Simulation summary

GGA-PBE gives tetragonal MoO<sub>4</sub>Sr (strained +4.5% in shear between [001] and [110]) a mean nearest-neighbour (NN) spacing of 1.914 Å, a shortest bond length from O to its first coordination sphere of 1.782 Å and a maximum distance from O to its first-shell neighbors of 1.787 Å. MS2 predicts that hexagonal close-packed Pd has a DOS near E<sub>F</sub> (about ±0.2 eV) of 1.986 states/eV per atom and an average Fermi velocity of 2.939 10⁵ m/s.